Q: What does DFT-PBEsol give for CrPt₆Tl (space group P4/mmm)?
A: The density of states within about 0.2 eV of the Fermi level is 1.121 states/eV per atom, the spin polarisation near the Fermi level is 47.30 %, the largest spin moment on one atom is 2.415 μB and the orbital moment of the most magnetic element is 0.141 μB.

Q: What does DFT-PBEsol give for MoPd (space group Pmma) ((100)-plane biaxial strain: +3%)?
A: The density of states within about 0.2 eV of the Fermi level is 0.848 states/eV per atom, the mean Fermi velocity is 3.436 10⁵ m/s, the energy relative to the unstrained cell is 36.60 meV/atom and the mean in-plane stress, positive in tension is 12.34 GPa.

Q: What does SOGGA give for K2TaAlO6 (space group Fm-3m) (-3% uniaxial strain along [001])?
A: The density of states within about 0.2 eV of the Fermi level is 0.595 states/eV per atom, the energy relative to the unstrained cell is 10.12 meV/atom and the uniaxial stress, positive in tension is -9.431 GPa.

Q: What does DFT (r2SCAN) give for HfVMo2N4 (space group P3m1) (+1% biaxial strain in the (0001) plane, other dimensions held) (remark: doubtful: the average over energy may be far from the value at the Fermi level itself, and can even change the other way)?
A: The density of states within about 0.2 eV of the Fermi level is 0.458 states/eV per atom.

Q: What does DFT-PBEsol give for Y₂MnRu₂ (space group Immm)?
A: The density of states within about 0.2 eV of the Fermi level is 0.963 states/eV per atom, the spin polarisation near the Fermi level is 9.41 %, the shear modulus (Hill average) is 33.13 GPa, the Young's modulus (Hill average) is 90.40 GPa, the largest spin moment on one atom is 2.860 μB and the Poisson's ratio (Hill average) is 0.364.

Task: estimate the DFT (r2SCAN) result for Ir5Au (space group Cmmm).
Answer: density of states within about 0.2 eV of the Fermi level 1.248 states/eV per atom

Q: What does hybrid DFT (HSE06) give for InGeP (space group R3m) (keeping the NaGeP lattice)?
A: The density of states within about 0.2 eV of the Fermi level is 0.279 states/eV per atom and the mean Fermi velocity is 9.375 10⁵ m/s.

Q: What does DFT (r2SCAN) give for V4ZnC2As (space group P-6m2) (+0.75% uniaxial strain along [11-20])?
A: The density of states within about 0.2 eV of the Fermi level is 0.519 states/eV per atom, the energy relative to the unstrained cell is 0.606 meV/atom and the uniaxial stress, positive in tension is 2.050 GPa.